Simulation summary

compound	symmetry	functional	result
SiN2	Pa-3	DFT (r2SCAN)	electronic permittivity 5.20; lowest optical vibration 419 cm⁻¹; highest vibration at Γ, with the longitudinal shift 1019 cm⁻¹; polar coupling factor 1/ε∞ − 1/ε0 0.0984
KNb3O8 (potassium triniobate)	#14	hybrid DFT (HSE06)	electronic permittivity 4.27; lowest optical vibration at Γ 41 cm⁻¹; highest vibration at Γ, with the longitudinal shift 946 cm⁻¹